ordered Ga0.5Al0.5Sb [I-42d] by DFT (PBEsol) → shear sound speed (polycrystalline) 2.482 km/s, elastic Debye temperature θD 267.8 K
ordered BeZnSe1.5S0.5 [Cm] by PET-MAD-S 1.6+D3(BJ) (machine-learned potential) → shear sound speed (polycrystalline) 3.081 km/s, elastic Debye temperature θD 384.1 K